Calculated properties

According to VASP (PBEsol), unrelaxed, Ni<sub>3</sub>Ge alloyed with 4% Zn occupying Ge sites has an antiphase boundary energy on the cross-slip plane of 479 mJ/m² and a change of the lattice constant by the solute of -0.0480 %.
According to our DFT code (PBE), Al<sub>3</sub>Sc alloyed with 0.8% Ta occupying Sc sites has an antiphase boundary energy on the cross-slip plane of 379 mJ/m² and a change of the lattice constant by the solute of -0.112 %.